DFT results

Q: What does r2SCAN+rVV10 give for NbSSe (Pnma) (remark: the magnetic order is undecided)?
A: The largest atomic moment is 0.46 μB, the magnetisation is 0.15 T, the size of the spin polarisation at Fermi level is 68 % and the lead of parallel spins over the best other order is 0.0 meV per magnetic atom.

Task: estimate the r2SCAN result for C$_{22}$Cs$_2$Hg$_3$ (Cmmm).
Answer: density 4.92 g/cm³, energy above competing phases 30 meV/atom, cohesive energy 6.34 eV/atom and states at Fermi level 0.20 per eV per atom